1. RuO$_2$(110)-supported Fe_6 cluster (bare support), lowest flat-lying form: PBEsol (remark: the slab's magnetism may be an artefact) closest Fe···Fe contact within the cluster 2.30 angstrom, shortest bond length to surface O 1.85 angstrom, overall charge state of the cluster from Bader charge analysis 3.63 e, Hirshfeld-partitioned net spin moment on the supported cluster 17.3 μB, cluster/support interaction energy with the isolated cluster kept at its adsorbed geometry (positive for attraction) 15.15 eV
2. a 4-atom Fe cluster on bare WC(0001), ending in W, lowest heaped or upright form: r²SCAN+rVV10 closest Fe···Fe contact within the cluster 2.32 angstrom, shortest bond length to surface W 2.53 angstrom, overall charge state of the cluster from Bader charge analysis -0.16 e, Hirshfeld-partitioned net spin moment on the supported cluster 11.4 μB, cluster/support interaction energy with the isolated cluster kept at its adsorbed geometry (positive for attraction) 9.24 eV
3. Fe6 cluster on Ag(111), lowest heaped or upright form: r²SCAN+rVV10 closest Fe···Fe contact within the cluster 2.23 angstrom, shortest bond length to surface Ag 2.62 angstrom, overall charge state of the cluster from Bader charge analysis 0.96 e, Hirshfeld-partitioned net spin moment on the supported cluster 19.0 μB, cluster/support interaction energy with the isolated cluster kept at its adsorbed geometry (positive for attraction) 7.28 eV
4. Fe_3 cluster on TiN(111) with NH at 100% of the next-layer N sites, lowest flat-lying form: r²SCAN+rVV10 (remark: an idealized termination) closest Fe···Fe contact within the cluster 2.56 angstrom, shortest bond length to surface N 1.89 angstrom, overall charge state of the cluster from Bader charge analysis 1.66 e, Hirshfeld-partitioned net spin moment on the supported cluster 1.5 μB, cluster/support interaction energy with the isolated cluster kept at its adsorbed geometry (positive for attraction) 5.28 eV